DFT results

| formula | space group | system | method | remark | Seebeck coefficient at 600 K (doping 1e+18 per cm³) [μV/K] | Seebeck coefficient at 600 K (doping 1e+19 per cm³) [μV/K] | Seebeck coefficient at 600 K (doping 1e+20 per cm³) [μV/K] | Seebeck coefficient at 600 K (doping 1e+21 per cm³) [μV/K] |
|---|---|---|---|---|---|---|---|---|
| AuRbCl4 | C2/c, no. 15 | mobile holes (h⁺) | r2SCAN with spin–orbit coupling | The holes are so heavy that they may hop rather than move in bands, which the calculation assumes | 804 | 606 | 408 | 211 |
| Ca3ZnGe5O14 | P321 | holes | r2SCAN with spin–orbit coupling | The holes are so heavy that they may hop rather than move in bands, which the calculation assumes | 805 | 607 | 408 | 205 |